Simulation summary

With DFT (PBEsol), we obtain for Pca2₁ Hf₀.₅Zr₀.₅O₂ with 6.25% Sb on cation sites, compensated by vacancies on 1.56% of O sites (stress-free, one quasi-random Hf15Zr15Sb2O63 cell, uniform polarization reversal with the polar and spacer layers swapping roles) (remark: the same calculation in r2SCAN+rVV10 missed its lab check; another path to the same state is lower; real films switch at far lower fields) an E_c (intrinsic, max. path slope, forward) of 16.8 MV/cm and an intrinsic coercive field for backward switching, from the steepest slope of the energy path of 13.3 MV/cm.
With RPBE//rev-vdW-DF2, we obtain for the reaction MoHF4* + H* → MoF4* + H2* on Mo(110) (remark: only an estimate, as no saddle converged) an activation barrier from reactants adsorbed at infinite separation of 2.01 eV.
Calculations on the reaction N-H* + SiH3(NiPr2) → N-SiH2(NiPr2)* + H2 (SiH3(NiPr2) = (diisopropylamino)silane) on amorphous Si3N4 with 4.3 NH2 and 4.3 NH per nm² (1.16 nm² cell, gas at 10 Pa) with transition-state theory on r²SCAN+rVV10 (remark: this method missed its lab check on sticking probabilities; a lower path may exist; its edge-sharing tetrahedra may be unusually reactive; one patch of a glass that a learned potential made; the slab has a lower form; with estimated vibrations) yield a log10 of the site-normalized net reaction rate in s⁻¹ at 150 °C, with competing channels neglected of -10.3, a log10 of the site-normalized net reaction rate in s⁻¹ at 250 °C, with competing channels neglected of -9.0, a log10 of the site-normalized net reaction rate in s⁻¹ at 350 °C, with competing channels neglected of -8.0 and a log10 of the site-normalized net reaction rate in s⁻¹ at 450 °C, with competing channels neglected of -7.3.
Calculations on gaseous TiClBr3 (name: tribromochlorotitanium) with r²SCAN-D4//ωB97X-D3(BJ) yield a vertical IE of 10.27 eV.
Calculations on an O atom (neighbours Zn at 1.93 Å (which has 4 O), Zn at 1.96 Å (4 O), Zn at 1.97 Å (4 O), Zn at 2.03 Å (4 O)) in amorphous mixed oxide of indium, gallium and zinc in the atomic proportions 1:1:4 (defect-free, quenched sample 4, rearranged to a lower form, 1 eV broadening, energy scale calibrated to ZnO's measured peak) with LAK with a full core hole on r²SCAN geometries (remark: not checked against measurements; a learned potential made the glass) yield an absolute height of the 1st of 3 peaks in the oxygen K-edge absorption spectrum of 1.16 Mb, an oxygen K-edge photoabsorption cross section at peak 2 of 3 of 0.51 Mb and an O K-edge absorption cross section at the 3rd of 3 peaks of 0.38 Mb.
With TASK on r²SCAN geometries, we obtain for β-Ga2O3 (C2/m) with Mo on 2.5% of the Ga sites (9.5×10²⁰ cm⁻³) (periodic array of neutral dopants, site beside 6 O, at the undoped r2SCAN lattice, no spin-orbit coupling) (remark: not checked against measurements; one dopant per cell can't show mixed charge states) a number of delocalized host-band carriers per dopant atom of 0.00.
With rev-vdW-DF2//r²SCAN+rVV10, we obtain for N,N-dimethylaniline adsorbed on bare Ru(0001) (1.01 nm² cell) (remark: this method missed its lab check on desorption) an adsorption energy for molecular (undissociated) adsorption, negative if favourable of -3.11 eV.
Calculations on the gas-phase dissociation SnMe3(NC4H8) → SnMe3 + NC4H8 (ligand: pyrrolidino) with B2GP-PLYP-D3(BJ)//ωB97X-D3(BJ) (remark: not checked against measurements) yield a bond dissociation energy D_0 of 2.76 eV.
Calculations on Pca2₁ HfO₂ with 12.5% Fe on cation sites, compensated by vacancies on 3.12% of O sites (stress-free, one quasi-random Hf28Fe4O62 cell) with r²SCAN+rVV10 yield a volume per cation of 32.94 Å³, an average anion off-centering along the polar direction, relative to the fluorite sites of 0.215 angstrom and a total spin magnetic moment per cell, from a ferromagnetic starting configuration of 20 μ_B.
With r²SCAN+rVV10, we obtain for the reaction O-H* + GaEt3 → O-GaEt2* + C2H6 (first ligand exchange) on hydroxylated β-Ga₂O₃(010) with a terminal-OH coverage of 5.8 per nm² and a bridging-OH coverage of 5.8 per nm² (1.37 nm² cell) (remark: not checked against measurements) an adsorption energy before reaction (negative if bound) of -1.34 eV, a ΔE_rxn from the separated reactants to the separated products of -1.81 eV, an energy change from the separated reactants to the separated products, at the energetically preferred site found of -2.27 eV, a pre-desorption reaction energy, from separated reactants to adsorbed products of -2.09 eV and an energy cost of desorbing the gaseous product from the surface of 0.28 eV.
Calculations on the aqueous cleavage of the Ga-As bond of Ga(OH)2(H2O)-AsH2 (a cluster model of GaAs) by acid hydrolysis with H3O⁺ (1 further explicit water, etchant at 1 mol/L, hydrolysis) with ωB97M-V/C-PCM//B3LYP-D4 (remark: this method missed its lab check; the metal has fewer neighbors than in many solids, so may react far more easily than its film; the metal may hold too few waters; with so few waters the separated reactants lie too high, so the etchant seems too reactive; ωB97M-V's barriers on metals are below measured ones) yield an activation free energy at 25 °C (largest rise from the reactants or any earlier minimum) of 86.7 kJ mol⁻¹ and a log10(k_Eyring/s⁻¹) per bond at 25 °C with 1 mol/L etchant of -2.4.
Calculations on polar orthorhombic (Pca21) Hf0.5Zr0.5O2 with Ce on 6.25% of the cation sites ((111) film at 0% biaxial strain, one quasi-random Hf15Zr15Ce2O64 cell, uniform polarization reversal with the polar and spacer layers swapping roles) with r²SCAN+rVV10 yield an average relative displacement of anions and cations on polarization reversal of 0.557 angstrom and an effective charge of an anion over its travel of -1.95 e.